First-principles data

Mo2 O11 V2 [P-1] was studied in r2SCAN, where its computed band-gap energy equals 1.4 eV.
Co1 Nb1 Si2 [Pbam] was studied in r2SCAN (remark: the magnetic order is undecided), where its magnetization M equals 0.1 Bohr magnetons per atom.
Bi1 Cl1 O3 Se1 [Pnma] was studied in r2SCAN+rVV10, where its computed band-gap energy equals 4.0 eV.
Within r2SCAN, Cs5K24 [I-43m] is found to have an E_f of 0.0 eV per atom.
Ni3 Pr4 Y3 [P6_3mc] was studied in r2SCAN, where its volume per atom equals 26 Å³/atom.
AlTiO3 [P-1] was studied in r2SCAN+U, where its mass density equals 4.23 g cm⁻³ and its decomposition energy (negative if stable) equals 33 meV per atom.
Within r2SCAN, Sr3IrO6 [P21/c] is found to have a maximum local moment m_max of 1.19 μB, a saturation magnetization of 0.00 T and an E(lowest non-FM order) − E(FM) of -28 meV per magnetic atom.
When MoS2 (R3m) is measured, the density is 5.0098 g/cm³ (3R, single crystal). Within r2SCAN+D4, rhombohedral MoS2 is found to have a mass density of 4.89 g cm⁻³ and a decomposition energy (negative if stable) of -255 meV per atom.
Within r2SCAN, O6 Pb1 Sb1 Ta1(0001) surface [P312] (remark: may be polar) is found to have a surface energy per unit area of 1.3 J m-2.
The (10-11) surface of Tl8TiO6 [R-3] was studied in r2SCAN+rVV10, where its VBM depth below vacuum equals 4.8 eV.
Sc4Zr7Pb2B20 [P-6m2] was studied in PBEsol, where its magnetization M equals 0.0 Bohr magnetons per atom.
As measured, LaGe2 (α-ThSi2 type, I41/amd) has a density of 7.059 g/cm³ (pycnometric). LaGe2 [P6/mmm] was studied in r2SCAN+rVV10, where its mass density equals 6.60 g cm⁻³, its decomposition energy (negative if stable) equals 58 meV per atom, its atomisation energy per atom equals 4.84 eV per atom and its total DOS at the Fermi energy equals 0.69 per eV per atom.